| Formula | System | Functional | Remark | ΔE_B(O 1s, initial state) with respect to the pristine-film O average [eV] | Defect-induced initial-state shift in the O 1s binding energy of the same atom [eV] |
|---|---|---|---|---|---|
| amorphous InGaZnO4 of low density (4.75 g/cm³) | O atom (bonded to 1 In and 2 Ga; 3.18 Å from the defect) at interstitial H (charge -1; as H on metal; nearest metals In at 1.9 Å, Zn at 1.9 Å, In at 2.3 Å, Ga at 3.1 Å and In at 3.3 Å) | r2SCAN | not checked against measurements; a learned potential made the glass; usually not the lowest form at this charge; includes a lasting rearrangement of the glass; without the cell's charged background, about 0.2 eV higher per unit of positive charge; with the core hole its sign may differ | 0.18 | -0.03 |